compound, system, method, remark, share of the named motion in the band [%]
(0001)-oriented β-Si3N4 with 6.0 OH and 6.0 NH surface species per nm², "band of the bend of NH bonded to two Si (mixed with the antisymmetric Si-N stretch of NH bonded to two Si; one mode per cell) at the reacting site after the step O-H* + Hf(NMe2)4 → O-Hf(NMe2)3* + HNMe2, cell area 1.5 nm²", r²SCAN+rVV10, the product may have lower forms, 74
α-cristobalite SiO2(101) with a single-silanol density of 4.9 nm⁻², "band of the skeletal bend at CH bonded to two C and O (mixed with the skeletal bend at Hf bonded to five O; the lower in wavenumber of 2 such; one mode per cell) at the reacting site after the step O-H* + Hf(OiPr)4 → O-Hf(OiPr)3* + iPrOH, cell area 1.6 nm²", r²SCAN+rVV10, the product may have lower forms, 37
(2×1) reconstruction of clean Si(001), "band of the scissor of GeH2 bonded to C and Si (mixed with the rock of CH3 bonded to Ge; one mode per cell) at the reacting site after the step GeH3CH3(g) → GeH2CH3* + H* (at the two atoms of one dimer (bare Si and bare Si)), cell area 2.4 nm²", r²SCAN+rVV10, the product may have lower forms, 50
pristine Mo(110) slab, "band of the skeletal bend at N bonded to two C and two Mo (mixed with the Mo-N stretch of N bonded to two C and two Mo; the lower in wavenumber of 2 such; one mode per cell) at the reacting site after the step NMe2* → MeN=CH2* + H* (earlier: NMe2 is adsorbed alone), cell area 1.1 nm²", r²SCAN+rVV10, the product may have lower forms, 31
amorphous InGaZnO4 with 6.9 OH per nm², "band of the bend of OH bonded to Ga and In (mixed with the scissor of SiH2 bonded to two O; the 2nd highest in wavenumber of 5 such; one mode per cell) at the reacting site after the step O-SiH2(NEt2)* + H2O → O-SiH2(OH)* + HNEt2 (earlier: SiH2(NEt2)2 binds at O-H and loses NEt2 as HNEt2), 1.2 nm² cell", r²SCAN+rVV10, "one small patch, and a learned potential made the glass; the product may have lower forms", 63
pristine Rh(111) slab, "band of the bend of CH bonded to two C and Ru (mixed with the C-C stretch of CH bonded to two C and Ru; the highest in wavenumber of 6 such; 2 modes per cell) at the reacting site after the step RuCp2 → Ru(C5H5)* + C5H5*, cell area 1.0 nm²", r²SCAN+rVV10, the product may have lower forms, 60
"hydroxylated monoclinic ZrO2(-111), with 4.5 bridging OH per nm²", "band of the bend of OH bonded to Hf and Zr (mixed with the Hf-O stretch of OH bonded to Hf and Zr; the lower in wavenumber of 2 such; one mode per cell) at the reacting site after the step O-H* + HfCl4 → O-HfCl3* + HCl, 1.3 nm² cell", r²SCAN+rVV10, the product may have lower forms, 42
adsorbate-free α-Al2O3(0001), "band of the symmetric N-C stretch of CH3 bonded to N (mixed with the rock of CH3 bonded to N; one mode per cell) at the reacting site after the step SiMe3(NMe2) → SiMe3* + NMe2*, cell area 1.4 nm²", r²SCAN+rVV10, "other bonds also changed, which the equation doesn't show; the product may have lower forms", 70